{"compound": "amorphous Ga-Zn oxide (Ga:Zn = 1:2)", "system": "O atom (neighbours Ga at 1.87 Å (which has 3 O), Zn at 1.94 Å (4 O), Zn at 1.95 Å (3 O); 2.6 Å from the defect) at an O vacancy holding one H (charge 0; as H on metal; the missing O was bonded to 2 Ga and 1 Zn; nearest metals Zn at 1.9 Å, Ga at 2.0 Å, Ga at 2.0 Å, Zn at 2.5 Å and Ga at 3.3 Å)", "method": "LAK on r2SCAN geometries", "remark": "a learned potential made the glass; it may ionize in a larger cell; this form is never the stable one in HSE06", "s-orbital spin population in the atom's PAW sphere [electrons]": 0.005, "p spin population ρp inside the atom's PAW sphere [electrons]": 0.053}
{"compound": "Ga-Zn-O in the amorphous phase (Ga:Zn at. ratio 2:1)", "system": "Zn atom (neighbours O at 1.91, 1.93, 2.02 and 2.04 Å; nearest metal Ga at 3.05 Å; 4.2 Å from the defect) at an O vacancy holding one H (charge 0; as H on metal; the missing O was bonded to 3 Ga; nearest metals Ga at 1.5 Å, Ga at 2.0 Å, Ga at 2.7 Å, Zn at 2.8 Å and Zn at 3.4 Å)", "method": "r²SCAN", "remark": "a learned potential made the glass; this form is never the stable one in HSE06", "s-orbital spin population in the atom's PAW sphere [electrons]": 0.004, "p spin population ρp inside the atom's PAW sphere [electrons]": 0.002, "l = 2 spin population in the atom's PAW augmentation sphere [electrons]": 0.002}
{"compound": "In-Zn-O in the amorphous phase (In:Zn at. ratio 1:1)", "system": "Zn atom (neighbours O at 1.87, 1.90, 2.11 and 2.37 Å; nearest metal In at 3.15 Å; 1.92 Å from the defect) at an O vacancy (charge +1; the missing O was bonded to 1 In and 3 Zn; nearest metals In at 1.8 Å, Zn at 1.9 Å, Zn at 2.2 Å, Zn at 2.6 Å and Zn at 3.3 Å)", "method": "HSE06 on r2SCAN geometries", "remark": "a learned potential made the glass; it may ionize in a larger cell; this form is never the stable one in HSE06", "s-orbital spin population in the atom's PAW sphere [electrons]": 0.004, "p spin population ρp inside the atom's PAW sphere [electrons]": 0.011, "l = 2 spin population in the atom's PAW augmentation sphere [electrons]": 0.010}
{"compound": "amorphous-phase Ga2O3", "system": "O atom (neighbours Ga at 1.83 Å (which has 3 O), Ga at 1.89 Å (3 O), Ga at 2.01 Å (6 O); 2.16 Å from the defect) at an O vacancy holding one H (charge 0; as H on metal; the missing O was bonded to 3 Ga; nearest metals Ga at 1.4 Å, Ga at 1.8 Å, Ga at 2.6 Å, Ga at 3.4 Å and Ga at 3.5 Å)", "method": "r²SCAN", "remark": "a learned potential made the glass; this form is never the stable one in HSE06", "s-orbital spin population in the atom's PAW sphere [electrons]": 0.005, "p spin population ρp inside the atom's PAW sphere [electrons]": 0.067}
{"compound": "In-Ga-O in the amorphous phase (In:Ga at. ratio 1:1)", "system": "In atom (neighbours O at 2.10, 2.12, 2.23, 2.23, 2.24, 2.40 and 2.60 Å; nearest metal Ga at 3.00 Å; 4.77 Å from the defect) at an O vacancy (charge +1; the missing O was bonded to 3 In and 1 Ga; nearest metals Ga at 2.1 Å, In at 2.1 Å, In at 2.3 Å, In at 2.5 Å and Ga at 3.3 Å)", "method": "r²SCAN", "remark": "a learned potential made the glass; this form is never the stable one in HSE06", "s-orbital spin population in the atom's PAW sphere [electrons]": 0.004, "p spin population ρp inside the atom's PAW sphere [electrons]": 0.002, "l = 2 spin population in the atom's PAW augmentation sphere [electrons]": 0.000}
{"compound": "amorphous indium gallium zinc oxide with an atomic ratio of In:Ga:Zn = 2:1:1", "system": "O atom (neighbours Ga at 2.04 Å (which has 5 O), In at 2.16 Å (4 O), In at 2.17 Å (7 O), In at 2.32 Å (6 O); 2.62 Å from the defect) at an O vacancy (charge +1; the missing O was bonded to 3 In and 1 Zn; nearest metals In at 1.9 Å, Zn at 2.2 Å, In at 2.3 Å, In at 2.4 Å and Ga at 3.3 Å)", "method": "r²SCAN", "remark": "a learned potential made the glass; this form is never the stable one in HSE06", "s-orbital spin population in the atom's PAW sphere [electrons]": 0.009, "p spin population ρp inside the atom's PAW sphere [electrons]": 0.091}
{"compound": "amorphous InGaZnO4", "system": "Ga atom (neighbours O at 1.84, 1.85, 1.88 and 1.89 Å; nearest metal Ga at 3.06 Å; 2.32 Å from the defect) at interstitial H (charge 0; as H on metal; nearest metals Zn at 2.0 Å, Ga at 2.3 Å, Ga at 2.5 Å, Zn at 2.6 Å and Zn at 2.7 Å)", "method": "r²SCAN", "remark": "a learned potential made the glass; the structure isn't a minimum in HSE06; this form is never the stable one in HSE06", "s-orbital spin population in the atom's PAW sphere [electrons]": -0.004, "p spin population ρp inside the atom's PAW sphere [electrons]": -0.005, "l = 2 spin population in the atom's PAW augmentation sphere [electrons]": 0.001}
{"compound": "amorphous indium gallium zinc oxide with an atomic ratio of In:Ga:Zn = 1:2:1", "system": "In atom (neighbours O at 2.13, 2.18, 2.20, 2.22 and 2.46 Å; nearest metal Zn at 3.15 Å; 1.93 Å from the defect) with the most spin in its sphere at an O vacancy (charge +1; the missing O was bonded to 1 In, 1 Ga and 1 Zn; nearest metals In at 1.9 Å, Zn at 2.0 Å, Ga at 2.7 Å, Zn at 3.4 Å and Ga at 3.5 Å)", "method": "r²SCAN", "remark": "a learned potential made the glass; it may ionize in a larger cell; this form is never the stable one in HSE06", "s-orbital spin population in the atom's PAW sphere [electrons]": 0.120, "p spin population ρp inside the atom's PAW sphere [electrons]": 0.063, "l = 2 spin population in the atom's PAW augmentation sphere [electrons]": 0.004}
{"compound": "amorphous In-Ga-Zn oxide (In:Ga:Zn = 2:1:2)", "system": "Ga atom (neighbours O at 1.83, 1.84 and 1.86 Å; nearest metal In at 3.04 Å; 1.63 Å from the defect) with the most spin in its sphere at an O vacancy (charge +1; the missing O was bonded to 2 Ga and 1 Zn; nearest metals Ga at 1.6 Å, Ga at 1.9 Å, Zn at 2.1 Å, Zn at 3.0 Å and In at 3.2 Å)", "method": "LAK on r2SCAN geometries", "remark": "a learned potential made the glass; this form is never the stable one in HSE06", "s-orbital spin population in the atom's PAW sphere [electrons]": 0.051, "p spin population ρp inside the atom's PAW sphere [electrons]": 0.074, "l = 2 spin population in the atom's PAW augmentation sphere [electrons]": 0.011}
{"compound": "amorphous indium gallium zinc oxide with an atomic ratio of In:Ga:Zn = 2:3:1", "system": "In atom (neighbours O at 2.12, 2.20, 2.22, 2.25, 2.28 and 2.33 Å; nearest metal Zn at 3.15 Å; 4.9 Å from the defect) at an O vacancy (charge +1; the missing O was bonded to 2 In and 2 Ga; nearest metals In at 2.0 Å, In at 2.4 Å, Ga at 2.4 Å, Ga at 2.7 Å and Zn at 3.1 Å)", "method": "LAK on r2SCAN geometries", "remark": "a learned potential made the glass; it may ionize in a larger cell; this form is never the stable one in HSE06", "s-orbital spin population in the atom's PAW sphere [electrons]": 0.004, "p spin population ρp inside the atom's PAW sphere [electrons]": 0.001, "l = 2 spin population in the atom's PAW augmentation sphere [electrons]": 0.000}
{"compound": "In-Ga-O in the amorphous phase (In:Ga at. ratio 2:1)", "system": "O atom (neighbours Ga at 1.95 Å (which has 4 O), In at 2.11 Å (5 O), In at 2.21 Å (5 O), In at 2.35 Å (6 O); 2.15 Å from the defect) at an O vacancy (charge +1; the missing O was bonded to 4 In; nearest metals In at 2.1 Å, In at 2.2 Å, In at 2.4 Å, In at 2.5 Å and Ga at 3.4 Å)", "method": "LAK on r2SCAN geometries", "remark": "a learned potential made the glass; it may ionize in a larger cell; this form is never the stable one in HSE06", "s-orbital spin population in the atom's PAW sphere [electrons]": 0.008, "p spin population ρp inside the atom's PAW sphere [electrons]": 0.036}
{"compound": "amorphous indium gallium zinc oxide with an atomic ratio of In:Ga:Zn = 3:1:2", "system": "O atom (neighbours Zn at 1.92 Å (which has 4 O), Zn at 1.92 Å (4 O), In at 2.13 Å (6 O); 2.59 Å from the defect) with the most spin in its sphere at interstitial H (charge 0; as H on metal; nearest metals Zn at 1.7 Å, Zn at 1.8 Å, Zn at 3.0 Å, In at 3.6 Å and In at 3.7 Å)", "method": "r²SCAN", "remark": "a learned potential made the glass; the structure isn't a minimum in HSE06; this form is never the stable one in HSE06", "s-orbital spin population in the atom's PAW sphere [electrons]": 0.004, "p spin population ρp inside the atom's PAW sphere [electrons]": 0.171}
{"compound": "In-Ga-O in the amorphous phase (In:Ga at. ratio 1:2)", "system": "Ga atom (neighbours O at 1.88, 1.90, 1.94, 1.97 and 2.19 Å; nearest metal In at 3.12 Å; 3.05 Å from the defect) at an O vacancy holding two H (charge +1; as two H on metals; the missing O was bonded to 1 In and 2 Ga; nearest metals Ga at 1.8 Å, In at 2.4 Å, In at 3.1 Å, Ga at 3.3 Å and Ga at 3.4 Å)", "method": "LAK on r2SCAN geometries", "remark": "a learned potential made the glass; this form is never the stable one in HSE06", "s-orbital spin population in the atom's PAW sphere [electrons]": -0.002, "p spin population ρp inside the atom's PAW sphere [electrons]": -0.002, "l = 2 spin population in the atom's PAW augmentation sphere [electrons]": 0.002}
{"compound": "amorphous In-Ga-Zn oxide (In:Ga:Zn = 1:3:2)", "system": "O atom (neighbours Ga at 1.85 Å (which has 3 O), Zn at 2.01 Å (4 O), In at 2.05 Å (4 O); 2.82 Å from the defect) at an O vacancy holding one H (charge 0; as H on metal; the missing O was bonded to 2 Ga and 1 Zn; nearest metals Ga at 1.7 Å, Zn at 2.0 Å, Ga at 2.8 Å, Ga at 3.3 Å and Ga at 3.3 Å)", "method": "r²SCAN", "remark": "a learned potential made the glass; it may ionize in a larger cell; this form is never the stable one in HSE06", "s-orbital spin population in the atom's PAW sphere [electrons]": 0.008, "p spin population ρp inside the atom's PAW sphere [electrons]": 0.105}
{"compound": "amorphous In-Ga-Zn oxide (In:Ga:Zn = 4:2:3)", "system": "In atom (neighbours O at 2.11, 2.12, 2.19, 2.21, 2.25 and 2.44 Å; nearest metal Ga at 3.10 Å; 4.38 Å from the defect) at an O vacancy (charge +1; the missing O was bonded to 1 In, 1 Ga and 1 Zn; nearest metals Ga at 1.7 Å, In at 2.3 Å, Zn at 2.4 Å, In at 2.9 Å and Zn at 3.2 Å)", "method": "r²SCAN", "remark": "a learned potential made the glass; it may ionize in a larger cell; this form is never the stable one in HSE06", "s-orbital spin population in the atom's PAW sphere [electrons]": 0.002, "p spin population ρp inside the atom's PAW sphere [electrons]": 0.000, "l = 2 spin population in the atom's PAW augmentation sphere [electrons]": 0.000}
{"compound": "Ga-Zn-O in the amorphous phase (Ga:Zn at. ratio 5:1)", "system": "Ga atom (neighbours O at 1.86, 1.87 and 1.91 Å; H at 2.18 Å; nearest metal Ga at 3.07 Å; 1.7 Å from the defect) with the most spin in its sphere at an O vacancy holding one H (charge 0; as H on metal; the missing O was bonded to 3 Ga; nearest metals Ga at 1.7 Å, Ga at 1.8 Å, Ga at 2.0 Å, Ga at 3.2 Å and Ga at 3.5 Å)", "method": "HSE06 on r2SCAN geometries", "remark": "a learned potential made the glass; this form is never the stable one in HSE06", "s-orbital spin population in the atom's PAW sphere [electrons]": 0.122, "p spin population ρp inside the atom's PAW sphere [electrons]": 0.090, "l = 2 spin population in the atom's PAW augmentation sphere [electrons]": 0.009}